{"compound": "SrAu2Al", "space_group": "R-3m", "system": "on the lattice of SrPt2Al", "method": "LDA", "density of states within about 0.2 eV of the Fermi level [states/eV per atom]": 0.491, "mean Fermi velocity [10⁵ m/s]": 7.002}
{"compound": "Cd2Hg2ZnSe5", "space_group": "Cm", "method": "PBEsol", "shear modulus (Hill average) [GPa]": 16.74, "Young's modulus (Hill average) [GPa]": 45.50, "Poisson's ratio (Hill average)": 0.359, "longitudinal speed of sound in a polycrystal [km/s]": 3.383, "transverse speed of sound in a polycrystal [km/s]": 1.587, "elastic Debye temperature [K]": 177.0}
{"compound": "B2PAs", "space_group": "P-4m2", "method": "PBEsol", "volume [Å³/atom]": 13}
{"compound": "Heusler Ru₂SnTi", "method": "HSEsol", "calculated band gap [eV]": 0.7}